GeSi4C5 [P3m1] by PBE => hole mass (harmonic mean over directions) 0.554 m_e
ZrO2 (zirconia) [P42/nmc, tetragonal], under uniaxial strain of +1.5% in the [001] direction by PET-OMat-S (machine-learned potential) => lowest optical phonon at the zone centre (negative if imaginary) 85.37 cm⁻¹